With r²SCAN+rVV10 with HSE06 band edges, we obtain for CdTe(110)/Sr4P2O(001) a valence-band offset (film minus the substrate) of -0.281 eV and a conduction-band offset (film minus the substrate) of -0.896 eV.

Calculations on NaCl(100)/RbAgO(110) with r²SCAN+rVV10 with HSE06 band edges yield a valence-band offset (film minus the substrate) of -3.03 eV and a conduction-band offset (film minus the substrate) of 0.774 eV.

With r²SCAN+rVV10 with HSE06 band edges, we obtain for SnO2(100)/GaPO4(0001), coincidence cell 2 a valence-band offset (film minus the substrate) of 0.874 eV and a conduction-band offset (film minus the substrate) of -2.99 eV.

With r²SCAN+rVV10 with HSE06 band edges, we obtain for AgAuF4(110)/BaNb2O6(010) a valence-band offset (film minus the substrate) of 0.111 eV and a conduction-band offset (film minus the substrate) of -1.93 eV.

Calculations on YOF(0001)/Al4C3(0001) with r²SCAN+rVV10 with HSE06 band edges yield a valence-band offset (film minus the substrate) of -3.59 eV and a conduction-band offset (film minus the substrate) of 0.926 eV.

Calculations on orthorhombic SrZrO3(010)/hexagonal CuAlO2(10-10) with r²SCAN+rVV10 with HSE06 band edges yield a valence-band offset (film minus the substrate) of -1.60 eV and a conduction-band offset (film minus the substrate) of 0.202 eV.

With r²SCAN+rVV10 with HSE06 band edges, we obtain for rhombohedral Al2O3(01-12)/CaMg2N2(10-11), coincidence cell 2 a valence-band offset (film minus the substrate) of -2.90 eV and a conduction-band offset (film minus the substrate) of 1.99 eV.

Calculations on t-ZrO2(101)/Li2Se(111) with r²SCAN+rVV10 with HSE06 band edges yield a valence-band offset (film minus the substrate) of -2.46 eV and a conduction-band offset (film minus the substrate) of -0.446 eV.